Simulation summary

amorphous HfO2 with 6.7 OH per nm², then modified (OH replaced by Cl: 6.7 per nm²), recoil ejection of HfCl4 from the surface, kick along the outward normal to the group HfCl4 as a whole with ligands that it shared with its neighbours, which has 2 Hf-O and 4 Cl-Hf bonds to the surface and whose Hf lies 2.37 Å below the highest atom, 1.19 nm² cell at 0 K, one trajectory after a recoil of 11.8 eV by r2SCAN molecular dynamics (remark: a learned potential made the glass) -> attractive force drawing HfCl4 back to the surface after 305.03 fs 0.10 eV/Å
α-quartz silica in P3_221, Sc_Si center by r²SCAN -> Bader charge of the Sc atom in charge state +3 2.15 e